Q: What does SevenNet-0 (machine-learned potential) give for rhombohedral Cd3PbSe4 (R3m, #160) (remark: without LO-TO splitting)?
A: The highest Γ-point phonon frequency is 176 cm^-1.

Q: What does SOGGA11 give for AgCuZnSiSe4 (I-4)?
A: The ΔE_f is -0.24 eV/atom.

Task: estimate the vdW-DF-cx result for trigonal TaNbC (P31m, #157).
Answer: ΔE_f -0.60 eV/atom

Task: estimate the AFQMC result for hexagonal BaHSI (P6_3mc, #186).
Answer: energy of cohesion 3.638 eV/atom

Q: What does r²SCAN give for CuPt-ordered InAlP2 (R3m, #160) (+2% uniaxial deformation along [0001], cell otherwise fixed)?
A: The energy relative to the unstrained structure is 4.308 meV per atom and the uniaxial stress (tension positive) is 3.005 GPa.

Task: estimate the LDA result for cubic Tl2SBr6 (Fm-3m, #225).
Answer: effective mass of electrons 0.25 m0

Q: What does GGA-PBEsol give for HgZn2S3 (Cm)?
A: The calculated energy gap is 0.69 eV.

Task: estimate the GGA-PBEsol result for orthorhombic Sr3TaN3 (Cmcm, #63) (remark: doubtful).
Answer: hole effective mass m_h* harmonically averaged over directions 1.204 m0